Calculated properties

Formula, System, Functional, Shortest Cu-Mo distance from the solute [Å], QTAIM charge of the Cu solute [e], Voronoi volume of the Cu solute [Å3]
bcc Mo Σ19 (116)[1-10] symmetric tilt grain boundary containing Cu, "most stable site, one solute atom per 0.61 nm²", DFT (r2SCAN), 2.53, -0.66, 14.0